First-principles data

formula; space group; case; theory; remark; result
AgInGa4TeS3Se4; Cm; -; r2SCAN; -; cell volume per atom 25 Å^3/atom
LiICl2; P6_3/mmc; -; GAM; -; CBM effective mass 0.59 m_0
CdAs2; I4_122; -0.8% uniaxial strain along [110]; PBEsol; -; "wavenumber of the lowest-lying optical phonon at the Brillouin zone centre (negative if imaginary) 49.94 cm⁻¹; lattice thermal conductivity (κxx + κyy + κzz)/3 at room temperature 3.035 W/m·K; lattice thermal conductivity κ⊥ (normal to c) at room temperature 2.226 W/m·K; lattice thermal conductivity parallel to c (300 K) 4.653 W/m·K; direction-averaged lattice contribution to the thermal conductivity at room temperature with every element isotopically pure 3.051 W/m·K"
MgSn4Se5; R-3m; +1% biaxial strain in the (0001) plane; r2SCAN; without LO-TO splitting; maximum zone-center phonon frequency (no LO-TO splitting) 227 cm⁻¹
BaAgSi2P3; P2_1/m; -; MACE-MPA-0 (machine-learned potential); -; wavenumber of the lowest-lying optical phonon at the Brillouin zone centre (negative if imaginary) 32.82 cm⁻¹
tetragonal perovskite KNbO3; -; -; TPSSh; -; calculated Eg 2.4 eV
MgSiF6; R-3; -; AM05; without LO-TO splitting; maximum zone-center phonon frequency (no LO-TO splitting) 736 cm⁻¹
LiBiOSe; P4/nmm; -2.25% biaxial strain in the (001) plane, other dimensions held; r2SCAN; -; static εr 48
MgTl2S4; R-3m; -; SOGGA11-X; -; calculated Eg 3.1 eV
ordered Ti2Sn0.5Ge0.5AsTe2; I-42m; at 4.5 GPa; LDA; -; electronic density of states near the Fermi level (within about 0.4 eV) 0.481 states/eV per atom
TiW2; Fd-3m; -; MS1; -; cell volume per atom 17 Å^3/atom
ordered Hf0.75Ti0.25P; P3m1; -; TM; -; electronic density of states near the Fermi level (within about 0.2 eV) 0.273 states/eV per atom
ordered Al0.25Ga0.75O; P1; -; r2SCAN; -; "⟨ε∞⟩ 3.927; direction-averaged n(0) 1.982"
Cu2Al; Cmcm; -; r2SCAN+SOC; -; electronic density of states near the Fermi level (within about 0.2 eV) 0.272 states/eV per atom
FeRhNi4; Amm2; -; HSE06; doubtful: the cell isn't fully relaxed; "electronic density of states near the Fermi level (within about 0.2 eV) 0.295 states/eV per atom; degree of spin polarisation around EF -22.93 %; largest local spin magnetic moment μ_spin 3.504 μ_B"
Co8Al3C; P422; -; PET-OMat-S (machine-learned potential); without LO-TO splitting; maximum zone-center phonon frequency (no LO-TO splitting) 521 cm⁻¹
ZrRuAuZn; Pmmm; -; HSE06; -; formation energy -0.4 eV/atom
Hf3Cu2; I4/mmm; at 4 GPa; PBEsol; -; cell volume per atom 17 Å^3/atom
Sc2Se2Te; Immm; -; r2SCAN; -; cell volume per atom 27 Å^3/atom
H3S2; P1; at 1.5 GPa; LMBJ; -; calculated smallest direct gap 4.914 eV
Cs2NaRhF6; Fm-3m; -; HSE06; -; calculated smallest direct gap 4.405 eV
Ca2Zn3Se4Te; R3m; -; PBEsol; doubtful; "⟨ε∞⟩ 6.402; direction-averaged n(0) 2.530"
CdHg2In3Sb3O3; Cm; -; r2SCAN; without LO-TO splitting; maximum zone-center phonon frequency (no LO-TO splitting) 601 cm⁻¹
K2SnH6; P-3m1; -; rMS-RPBEl; -; cell volume per atom 16 Å^3/atom